Calculated properties

Calculations on Ag6TeSe6 in R-3m with GGA-PBEsol yield a density of states within about 0.4 eV of the Fermi energy of 0.433 states/eV per atom. With GGA-PBEsol, we obtain for TaAgGa in P4/nmm a (ρλ)_ab of 9.798 10⁻¹⁶ Ω m², a ρλ product along [001] of 43.05 10⁻¹⁶ Ω m², a Poisson's ratio (Voigt–Reuss–Hill average) of 0.386, a longitudinal acoustic velocity (polycrystalline average) of 3.870 km/s, a shear sound speed (polycrystalline) of 1.669 km/s and an elastic-constant Debye temperature T_D of 219.6 K. With PET-OMat-S (machine-learned potential), we obtain for Ti2Pd2Ni2InAl in P-4m2 (remark: without LO-TO splitting) a top zone-centre optical mode of 293 cm-1. Calculations on ZnGa2SnN4 in I-4 with mBJ yield an electron band mass of 0.19 m0. With GGA-PBEsol, we obtain for Ti2FeIr2PdAl2 in P-4m2 an atomic volume of 13.7 A^3/atom. With HSE, we obtain for HfZnNiAl in F-43m a density of states within about 0.2 eV of the Fermi energy of 0.288 states/eV per atom and a mean Fermi speed of 7.869 10⁵ m/s. With r²SCAN, we obtain for Rb2K3AuO2Te in Pmm2 (at the lattice parameters of Rb2K3AgO2Te) a static k value of 7.3. Calculations on CrIr3 in Pm-3m with LDA (VWN) yield a density of states within about 0.2 eV of the Fermi energy of 0.753 states/eV per atom, a mean Fermi speed of 5.392 10⁵ m/s, a spin polarization near the Fermi level of 39.59 % and a largest atomic spin magnetic moment of 1.494 Bohr magnetons.